formula	space group	system	method	remark	result
rhombohedral SrMg3(CO3)4	#155	at 300 K	r2SCAN	-	frequency below which heat is carried in 100 nm grains (50%) 102 cm-1; frequency below which heat is carried in 100 nm grains (90%) 226 cm-1
orthorhombic Zr3O3N2	#63	Nb on the Zr site, site 8f at 0 0.14 0.56, in the growth that favours it most	r2SCAN with HSE06 band edges	further charges may be stable	formation energy with Fermi level in mid gap 0.34 eV
orthorhombic RbHfF5	#64	Ta on the Hf site	r2SCAN with HSE06 band edges	-	unpaired electrons (charge -1) 2
Ruddlesden–Popper Ba3Zr2O7	-	La on the Ba site, site 4e at 0 0 0.19, in the growth that favours it most	r2SCAN with HSE06 band edges	further charges may be stable	formation energy with Fermi level in mid gap -1.11 eV
rhombohedral Ba2Mg(BO3)2	#166	La on the Ba site, in the growth that favours it most	r2SCAN with HSE06 band edges	-	formation energy with Fermi level in mid gap 0.09 eV
monoclinic AgCu2F4	#15	-	r2SCAN	-	universal anisotropy index 4.0
cubic FeCoGaGe	#216	-	r2SCAN + spin-orbit coupling	-	orbital moments (spins along c, Fe) 0.030 μB; orbital moments (spins along a, Fe) 0.035 μB
SrAs2S4	P1	-	r2SCAN+rVV10	-	rms displacement along one axis at 0 K (Sr) 0.049 Å; rms displacement along one axis at 0 K (As) 0.048 Å; rms displacement along one axis at 0 K (S) 0.060 Å
cubic platinum pernitride (PtN2)	#205	-	r2SCAN	-	electron polaron mass 0.71 m_e
chalcopyrite MgSnAs2	I-42d	-	r2SCAN+rVV10	-	rms displacement at 298 K (Mg, c) 0.125 Å; rms displacement at 298 K (Mg, perpendicular to c) 0.121 Å; rms displacement at 298 K (Sn, c) 0.100 Å; rms displacement at 298 K (Sn, perpendicular to c) 0.107 Å; rms displacement at 298 K (As, c) 0.108 Å; rms displacement at 298 K (As, perpendicular to c) 0.106 Å
Zr2Pt2In	P42/mnm	-	r2SCAN	-	field gradient Vzz (Pt) -11.8 ×10²¹ V/m²; field gradient's asymmetry (Pt) 0.89
monoclinic ScHfAu	#12	197Au Mössbauer spectrum	r2SCAN	-	quadrupole splitting (Au) 0.86 mm/s; field gradient Vzz (Au) 7.16 ×10²¹ V/m²; field gradient's asymmetry (Au) 0.94
In2Se3-up on BiTeI	-	-	r2SCAN+rVV10 with HSE06 band edges	this method failed a lab check: barrier for holes	hole barrier from the lower sheet into the upper 0.564 eV
cubic VMnFeAl	#216	-	r2SCAN	-	universal anisotropy index 5.2
rhombohedral Cs3Au3Bi2	#166	-	r2SCAN+rVV10	-	field gradient Vzz (Au) -40.5 ×10²¹ V/m²; field gradient's asymmetry (Au) 0.20; quadrupole coupling size (Au) 536 MHz; highest NQR line (Au) 270 MHz
cubic Mn2RhSi	#216	-	r2SCAN + spin-orbit coupling	-	orbital moments (spins along [1 −1 1], Rh) 0.008 μB; orbital moments (spins along [1 −1 1], Si) -0.003 μB; orbital moments (spins along [110], Rh) 0.020 μB; orbital moments (spins along [110], Si) 0.000 μB
monoclinic Cu2HgSnTe2S2	#5	-	r2SCAN+rVV10	-	field gradient Vzz (Hg) -3.82 ×10²¹ V/m²; field gradient's asymmetry (Hg) 0.09
orthorhombic HfCoIr	#74	-	r2SCAN	-	spin wave stiffness 607 meV Å²; exchange stiffness 9.6 pJ/m
hexagonal La3Mg3Pt2Au	#189	197Au Mössbauer spectrum	r2SCAN	-	quadrupole splitting (Au) 0.63 mm/s; field gradient Vzz (Au) 5.90 ×10²¹ V/m²; field gradient's asymmetry (Au) 0.00
monoclinic Rb3AcNp2Te6	#12	-	r2SCAN+rVV10	-	mean Bader basin volume (Rb) 30.2 Å³; mean Bader basin volume (Ac) 27.6 Å³; mean Bader basin volume (Np) 24.5 Å³; mean Bader basin volume (Te) 52.6 Å³
orthorhombic SrZnPu2N4	#63	-	r2SCAN	-	cohesive energy 4.78 eV/atom; density 9.63 g/cm³
trigonal RbHgSbCl6	#149	-	r2SCAN+rVV10	-	quadrupole coupling size (Hg) 4.92 MHz; highest NQR line (Hg) 2.46 MHz
rhombohedral RbBrCl2	#166	-	r2SCAN+rVV10 shifted to the HSE06 gap	-	onset of direct absorption at 10 per μm 4.37 eV
TaN in contact with InAs(001)	-	-	r2SCAN	-	interface energy 0.65 J/m²